DD-PBE0 on HSE06 geometries predicts that a substitutional Tc impurity at the Ti site (Tc_Ti) in rutile TiO2 [P42/mnm, no. 136] (charge 0, spin 3/2, about D2h symmetry, nucleus: Ti with 6 O at 1.92 to 1.99 Å, 3.57 Å from the atom with the most spin, mean of 4 alike) (remark: hardly checked against measurements for such a metal) has an isotropic ⁴⁷Ti hyperfine coupling a of -0.91 MHz and an axial ⁴⁷Ti hyperfine coupling b (A∥ = a + 2b) of -0.21 MHz.